Simulation summary

| Compound | System | Method | Effective coordination number of Be | Mean bond length of Be [Å] | Effective coordination number of Hf | Mean bond length of Hf [Å] | Effective coordination number of O | Mean bond length of O [Å] |
|---|---|---|---|---|---|---|---|---|
| antipolar Pbca phase of HfO₂ with Be substituted on 3.12% of the cation sites and 1.56% of the O sites vacant for charge compensation | clamped to the polar phase's (111) plane at +2% biaxial strain, in its own lowest orientation, one quasi-random Hf31BeO63 cell | r2SCAN+rVV10 | 3.0 | 1.576 | 6.7 | 2.143 | 3.3 | 2.118 |